Computed values

A neutral Au vacancy in AuAg (space group P-3m1) (36-atom cell, Au-rich) was studied in vdW-DF-C09 (remark: doubtful: it includes the strain energy of another functional's geometry), where its defect formation energy equals 1.3 eV.
The neutral He interstitial in TlRbC2O6 (space group R-3, no. 148) (40-atom cell) was studied in DFT (PBEsol) (remark: doubtful), where its calculated widest gap near the Fermi level equals 1.911 eV.